clean Si$_{0.5}$Ge$_{0.5}$(100) p(2x2) slab with tilted dimers, recoil ejection of Ge from the surface, kick along the outward normal to the Ge atom, which has 3 Ge-Si bonds to the surface and lies 0.05 Å below the highest atom, 1.22 nm² cell at 0 K
functional: r²SCAN
remark: not checked against measurements
E$_{removal}$ (neutral Ge to infinite separation, unrelaxed): 5.83 eV

Ag substituting for one Ni atom 1.7 Å beneath the (100) surface of ferromagnetic Ni
functional: r2SCAN+rVV10 on rescaled rev-vdW-DF2 geometries
remark: the same calculation in rev-vdW-DF2 missed its lab check on pure metals
substitution energy ΔE$_{sub}$ (Ag source: solid Ag, Ni sink: bulk ferromagnetic Ni): 1.39 eV
E$_{segr}$ from a like site at 5.2 Å depth to this site (negative if exothermic): 0.11 eV

zinc-blende GaP (F-43m), Cu on Ga's site, net spin 2 μB at charge 0 and 1 μB at charge -1
functional: r²SCAN
remark: such barriers missed their lab check, and real ones can be far lower
hole capture barrier from Marcus theory (initial charge state -1): 0.12 eV

reaction ZrCl4* + Al* → ZrCl3* + AlCl* on Al-terminated D023-ZrAl3(110)
functional: harmonic transition-state theory on r2SCAN+rVV10//rev-vdW-DF2
remark: the same calculation in rev-vdW-DF2 missed its lab check on barriers; the saddle is only one stage's, and another may be higher; the barrier may be too low, as DFT didn't follow the whole path; DFT didn't follow the whole path
log10 k$_{fwd}$ (s⁻¹ per site, unit coverages) at 200 °C: 0.4
log10 k$_{fwd}$ (s⁻¹ per site, unit coverages) at 300 °C: 2.6
log10 k$_{fwd}$ (s⁻¹ per site, unit coverages) at 400 °C: 4.1
log10(k$_{rev}$/s⁻¹) at 300 °C, per site at unit coverages: 8.8

sapphire (aluminum(III) oxide), $\mathrm{Tc_{Al}}$, charge +3, spin 1/2, about C1 symmetry, nucleus: Tc with 6 O at 1.76 to 1.97 Å, part of the defect and with the most spin
functional: r2SCAN on HSE06 geometries
atomic spin population (Voronoi partitioning): 0.760 electrons

amorphous In-Ga mixed oxide with a molar In-to-Ga ratio of 3:1, In atom (bonded to 6 O; to 5 O without the defect; 3.70 Å from the defect) at an O vacancy (charge +2; the missing O was bonded to 4 In; nearest metals In at 2.2 Å, In at 2.4 Å, In at 2.7 Å, In at 2.7 Å and In at 3.3 Å)
functional: r²SCAN
remark: such values missed their lab check, which had only other elements; a learned potential made the glass; includes a lasting rearrangement of the glass
¹¹⁵In quadrupolar coupling constant C_Q: 182 MHz
electric field gradient asymmetry parameter: 0.70

amorphous multicomponent oxide with In, Ga and Zn cations in a mole ratio of 4:1:1, O atom (neighbours Ga at 1.80 Å (which has 4 O), In at 2.08 Å (5 O), In at 2.11 Å (6 O)), defect-free, quenched sample 5, 1 eV broadening, energy scale calibrated to ZnO's measured peak
functional: r2SCAN with a full core hole
remark: such values missed their lab check; a learned potential made the glass
X-ray absorption onset E$_{onset}$ at the O K edge (0.25 Mb criterion): 532.13 eV
E$_{centroid}$ (O K-edge XAS, 528–548 eV): 538.40 eV
X-ray absorption peak energy E$_p$ (O K edge, 1st of 2 peaks): 534.1 eV
energy of the 2nd of 2 maxima in the oxygen K-edge X-ray absorption spectrum: 539.2 eV

indium gallium zinc oxide (#10), $\mathrm{Al_{Ga}}$–$\mathrm{F_{i}}$ center, with its cations ordered, net spin 1 μB at charge 0 and 0 μB at charge -1
functional: HSE
remark: such energies were too low in their lab check
classical (Franck-Condon) emission energy for radiative electron capture at charge 0: 0.50 eV
vertical photoionization energy for electron emission from charge state -1: 2.96 eV
vertical transition energy for radiative hole capture, initial charge state -1: 0.06 eV
Franck-Condon photoionization energy for hole release from charge 0: 2.52 eV

clean Pd(111) surface, Cl atom (in Cl3Si; bonded to Si; one of 2 alike) of reacted SiHCl3 (split into Cl3Si (on Pd) and H (on Pd)), coverage 0.95 per nm²
functional: r2SCAN on r2SCAN+rVV10 geometries
remark: other products may be lower
Bader charge on Cl in the ground state: -0.70 e
Bader charge on Cl in the core-hole state, including the charge of the hole: -0.05 e
core-hole-induced increase in the adsorbate's Bader electron count (overestimates CT): 0.58

α-cristobalite SiO$_2$(101) surface with 4.9 single silanol groups per nm², band of the antisymmetric C-H stretch of CH3 bonded to N (the higher in wavenumber of 2 such; 5 modes per cell) at the reacting site before the step O-Mo(NMe2)3* → O-MoH(NMe2)2* + MeN=CH2 (earlier: Mo(NMe2)4 binds at O-H and loses NMe2 as HNMe2), 1.6 nm² cell
functional: GGA-PBEsol
average bond length for the stretching mode: 1.102 angstrom

reduction half-reaction of [VF$_5$(OH)]⁻ in aqueous solution, [VF$_5$(OH)]⁻ + H⁺ + e⁻ → [VF$_5$(H$_2$O)]⁻
functional: LC-ωPBE-D3(BJ)/SMD//B3LYP-D4 with no outer waters
remark: the same calculation in ωB97M-V/SMD missed its lab check; the method's mean absolute error on like measurements is 0.44 V
standard-state reduction potential referenced to SHE: 2.12 V

trisilylamine adsorbed on Si(100)-(2×1), with one F on each dimer atom, coverage 0.85 per nm², intact
functional: r2SCAN+rVV10
remark: at best metastable, as a reacted form is lower in r2SCAN+rVV10
sum of the net atomic Bader charges over the adsorbate: 0.09 e
vacuum-level change caused by the adsorbate: -0.36 eV

reaction Ru(MeCp)2* → Ru(cyclo[C(CH2)CHCHCHCH])(MeCp)* + H* on Ru(0001) precovered with 10.1 H per nm², 1.59 nm² cell
functional: rev-vdW-DF2
remark: this method missed its lab check on clean surfaces' barriers; the search may have missed a lower arrangement of the layer; any barrier to entering the layer is left out
apparent activation energy relative to the gas-phase reactant: -0.55 eV

bare (010)-oriented β-Ga$_2$O$_3$ surface, C atom (in C6H18HfN3; bonded to 3 H and N; 2.0 Å above the adsorbate-free surface's top heavy atom; one of 5 alike) of the adsorbed product of the step Hf(NMe2)4 → Hf(NMe2)3* + NMe2*, coverage 0.73 per nm²
functional: HSE06 ΔSCF on r2SCAN+rVV10 geometries
remark: its lab check passed, but had no case like this; the surface is metastable, as it has a lower form; the product may have lower forms
C 1s core ionization energy (relative to the vacuum level of the surface with no adsorbate, calibrated using one experimental peak): 291.57 eV

bare Mo(110), band of the rock of CH3 bonded to three Mo (the higher in wavenumber of 2 such; one mode per cell) at the reacting site after the step Pt(MeCp)Me3 → Pt(MeCp)Me2* + Me*, 1.1 nm² cell
functional: r2SCAN+rVV10
remark: not checked against measurements; other bonds also changed, which the equation doesn't show; the product may have lower forms
IR intensity per cell with the field normal to the surface: 0.1 km/mol

isolated Cl adatom on single-layer MoTe$_2$
functional: HSE06+D3(BJ)//r2SCAN+rVV10
remark: not checked against measurements
adatom binding energy relative to the free atom (negative = bound): -1.380 eV

excess La atom in non-crystalline Ta$_2$N, relaxed from the largest voids, mean over sites
functional: PBEsol on r2SCAN geometries
remark: not checked against measurements; a learned potential made the glass; an estimate, as the glass settled further at some sites
solution energy with respect to elemental bulk La: 0.88 eV

reaction Ni(CO)* → Ni* + CO* on Ni-terminated δ-Ni2Si(100) (axes b < a < c) precovered with 15.3 Si per nm², 1.05 nm² cell
functional: RPBE//rev-vdW-DF2
remark: the barrier may be far too high, as the path may not begin at the reactant's lowest pose; the top lies below the separated reactants or products
forward activation barrier from the adsorbed reactant: 1.05 eV
ΔE$_{TS}$ relative to the clean surface (gas-phase reference for both): 0.57 eV

rutile titanium(IV) oxide, $\mathrm{Pd_{Ti}}$, charge +2, spin 1, about Cs symmetry, nucleus: O with 1 Pd at 1.94 Å and 2 Ti at 2.14 to 2.18 Å, with the most spin, mean of 2 alike
functional: PBEsol on HSE06 geometries
remark: a lower, rearranged state exists
¹⁷O Fermi contact term: -9.32 MHz
A$_{dip}$(¹⁷O) (A∥ = A$_{iso}$ + 2A_dip): -35.9 MHz
nuclear quadrupole coupling constant of ¹⁷O: -2.71 MHz
atomic spin population (Voronoi partitioning): 0.487 electrons

tungsten hemicarbide (#162), vacancy-mediated Rh diffusion, on W's site, paired with a vacancy of W
functional: optB86b-vdW on r2SCAN geometries
remark: not checked against measurements; activation energies built on it missed their lab check
activation energy for migration in the [001] direction: 2.92 eV
E$_m$ (3D), upper bound: 3.21 eV
E$_{saddle}$,max (solute hops) − E$_{min}$ (solute–vacancy pair): 1.88 eV

organosilicate glass (SiCOH) with 25% of its bridges as Si-CH$_2$-Si (Si$_{32}$C$_{16}$O$_{48}$H$_{32}$ model), reaction Si-C + H2S → Si-SH + H-C of one molecule with one Si-C bond, at one 1.87 Å bond picked for a low transition state, with the attacked Si bonded to 2 O and 2 C, and the leaving C to 2 H and 2 Si at angles of 109°, 110° and 111° to the bond
functional: r2SCAN on r2SCAN+rVV10 geometries
remark: the same calculation in r2SCAN+rVV10 missed its lab check on reaction energies; the glass is a bond-switching model
ΔE$_r$ with respect to the isolated gas molecule and the empty glass host (exothermic if < 0): 0.62 eV

amorphous multicomponent oxide with In, Ga and Zn cations in a mole ratio of 5:1:6, O atom (of those within 4 Å) whose 1s level changes most at an O vacancy (charge +2)
functional: r2SCAN ΔSCF
remark: not checked against measurements; a learned potential made the glass; without the cell's charged background, about 0.2 eV higher per unit of positive charge; some sites aren't minima in HSE06; some sites include a lasting rearrangement of the glass
O 1s core-level shift (CLS) averaged over 28 sites and referenced to the mean O binding energy in the defect-free film: 0.41 eV
O 1s chemical shift with respect to the average O 1s binding energy in the defect-free film, lowest of 28 sites: -0.91 eV
ΔBE(O 1s) relative to the O mean in the defect-free film (max of 28 sites): 1.28 eV
average O 1s BE shift for the 3 sites with 2 In and 1 Zn nearest neighbors (vs. the O mean in the defect-free film): 0.13 eV
average O 1s chemical shift for oxygen bonded to 4 In (3 sites, relative to the mean oxygen binding energy in the defect-free film): 0.37 eV
mean O 1s core-level binding-energy shift over the 5 sites bonded to 1 In, 1 Ga and 2 Zn (relative to the O mean in the defect-free film): 0.66 eV

wurtzite cadmium(II) selenide, $\mathrm{Bi_{Se}}$
functional: DD-RSH-CAM
remark: a charge may not be stable; a further charge may be stable; this method missed its lab check
most positive stable charge state: 5 e

clean rutile-type SnO$_2$(110), etch step *SnF2 + HF(g) → *SnF2-F + H (on 1 O) (HF splitting its H-F bond; once the site has reacted with 2 HF), 1.29 nm² cell
functional: RPBE//r2SCAN+rVV10
remark: not checked against measurements; sensitive to the slab's thickness
product energy minus the sum of the isolated reactant energies: 0.62 eV